| crystal | system | theory | remark | Δz above the uppermost heavy atom of the adsorbate-free surface [angstrom] |
|---|---|---|---|---|
| β-Si3N4(0001) with 6.0 NH2 and 6.0 NH per nm² | F atom (bonded to Si; F-Si 1.65 Å; one of 2 alike) of intact adsorbed SiF4, coverage 0.67 per nm² | r2SCAN+rVV10 | - | 1.5 |
| hydroxyl-covered anatase TiO<sub>2</sub>(001) with a terminal OH density of 4.7 × 10¹⁴ cm⁻² | N atom (in C11H24HfN3; bonded to 2 C and Hf; N-C 1.44 to 1.45 Å, N-Hf 2.01 Å) of reacted HfCp(NMe2)3 (turned into C11H24HfN3 (with H from the slab, on O)), coverage = 0.78/nm2 | r2SCAN+rVV10 | the real surface's full reconstruction is left out; other products may be lower | 2.3 |
| Si(100)-(2×1), with one Cl on each dimer atom | F atom (bonded to Si of the surface; F-surface Si 1.60 Å) of reacted F2 (split into 2 × F (on Si)), coverage 0.85 per nm² | r2SCAN+rVV10 | other products may be lower | -0.2 |
| surface-hydroxylated m-HfO<sub>2</sub>(-111) (2.3 OH_t and 2.3 OH_br per nm²) | Cl atom (bonded to Si, and to Hf of the surface; Cl-Si 2.14 Å, Cl-surface Hf 2.99 Å) of intact adsorbed Si(nPr)Cl3, coverage = 0.76/nm2 | r2SCAN+rVV10 | at best metastable, as a reacted form is lower | 1.3 |
| α-cristobalite SiO<sub>2</sub> (101) with silanol number α<sub>OH</sub> = 4.9 nm⁻² (single silanols) | N atom (in C12H31MoN4; bonded to 2 C and Mo; N-C 1.45 Å, N-Mo 1.97 Å) of the adsorbed product of the step O-H* + Mo(NtBu)2(NMe2)2 → O-Mo(NtBu)(NHtBu)(NMe2)2*, coverage = 0.61/nm2 | r2SCAN+rVV10 | the product may have lower forms | 1.9 |
| bare amorphous InGaZnO4 | Cl atom (bonded to Si; Cl-Si 2.08 Å) of intact adsorbed SiCl4, coverage 0.86 per nm² | r2SCAN+rVV10 | one small patch, and a learned potential made the glass; at best metastable, as a reacted form is lower | 1.9 |
| bare MgO (100) substrate | O atom (bonded to C, and to Mg of the surface; O-C 1.24 Å, O-surface Mg 2.10 Å) of intact adsorbed W(CO)6, coverage = 0.71/nm2 | r2SCAN+rVV10 | - | 2.0 |
| pristine ruthenium (0001) substrate | O atom (in C5H7O2; bonded to C, and to Ru of the surface; O-C 1.25 Å, O-surface Ru 2.13 Å) of the adsorbed product of the step Cu(acac)2 → Cu(acac)* + acac*, coverage = 0.99/nm2 | r2SCAN+rVV10 | the product may have lower forms | 2.1 |
| bare RuAl (110) substrate | N atom (bonded to 2 C and Zr; N-C 1.45 Å, N-Zr 2.12 Å) of intact adsorbed Zr(NMe2)4, coverage = 1.00/nm2 | r2SCAN+rVV10 | - | 4.9 |
| Mo(110)-(2×1) with 0.5 ML of O in threefold hollow sites | Cl atom (bonded to Mo; Cl-Mo 2.26 Å) of intact adsorbed MoCl5, coverage = 0.89/nm2 | r2SCAN+rVV10 | partly dissociated, with a bond stretched by over 18%; at best metastable, as a reacted form is lower | 4.6 |
| bare NiAl (110) substrate | Cl atom (in Cl3MoO; bonded to Mo, and to Al of the surface; Cl-Mo 2.42 Å, Cl-surface Al 2.39 Å; one of 2 alike) of reacted MoOCl4 (split into Cl3MoO (on Al and Ni) and Cl (on Al and Ni)), coverage = 1.08/nm2 | r2SCAN+rVV10 | other products may be lower | 2.4 |
| hydroxylated α-Al<sub>2</sub>O<sub>3</sub>(0001) termination with 15.3 μ-OH/nm² | O atom (in C10H14IrO4; bonded to C and Ir; O-C 1.28 Å, O-Ir 1.99 Å; one of 2 alike) of the adsorbed product of the step O-H* + Ir(acac)3 → O-Ir(acac)2* + Hacac, coverage = 0.73/nm2 | r2SCAN+rVV10 | the product may have lower forms | 2.4 |
| clean C54-TiSi<sub>2</sub>(001) | Mo atom (in ClMoO2; bonded to 2 O and Cl, and to 2 Si and Ti of the surface) of reacted MoO2Cl2 (split into ClMoO2 (on Si and Ti) and Cl (on Ti)), coverage = 0.64/nm2 | r2SCAN+rVV10 | the thin slab distorts; the surface is metastable, as it has a lower form; other products may be lower | 1.8 |
| GaAs(110) with one OH on each surface Ga atom and one H on each surface As atom | Cl atom (in Cl3Hf; bonded to Hf; Cl-Hf 2.43 Å; one of 2 alike) of the adsorbed product of the step O-H* + HfCl4 → O-HfCl3* + HCl, coverage = 0.74/nm2 | r2SCAN+rVV10 | the surface is metastable, as it has a lower form; the product may have lower forms | 1.9 |
| pristine rhodium (111) substrate | C atom (bonded to 3 F and C; C-F 1.34 to 1.35 Å, C-C 1.51 Å) of intact adsorbed hexafluoroacetylacetone (enol), coverage = 1.01/nm2 | r2SCAN+rVV10 | - | 3.0 |
| AlN(0001) surface with 3/4 of the topmost Al atoms terminated by NH<sub>2</sub> and the remaining 1/4 by NH<sub>3</sub> | Xe atom (no bond to the surface) of reacted XeF2 (split into Xe (with no bond to the surface), F (with no bond to the surface) and F (on Al)), coverage = 1.00/nm2 | r2SCAN+rVV10 | the slab has an unscreened polarization field; other products may be lower | 3.2 |